Simulation summary

Si(111), with one OH on each top Si atom, recoil ejection of Si(OH) from the surface, kick along the outward normal to the group Si(OH) as a whole, which has 3 Si-Si bonds to the surface and whose Si lies 2.15 Å below the highest atom, 1.15 nm² cell at 0 K, one trajectory after a recoil of 7.871 eV by r2SCAN molecular dynamics => vertical displacement of Si(OH) at 113.8 fs 3.51 Å